DFT results

| compound | space group | case | functional | remark | result |
|---|---|---|---|---|---|
| La2Pt5Si2 | #123 | cell parameters taken from Y2Pt5Si2 | PBEsol | - | B0 216 GPa |
| KCO2H | #63 | +1% (100) biaxial strain | r2SCANh | - | calculated lowest direct bandgap 5.766 eV; median of the energy distribution of optical transitions 14.36 eV |
| Al5Sb3Te3 | #25 | (001) in-plane biaxial strain of +1.5%, no out-of-plane cell relaxation | r2SCAN | - | strain energy per atom 3.974 meV per atom; half-trace of the in-plane stress tensor (compression negative) 1.322 GPa |
| SnSiGe2 | #26 | - | sX-LDA | doubtful: the gap is so narrow that the bands may be crossed or inverted | calculated lowest direct bandgap 0.029 eV |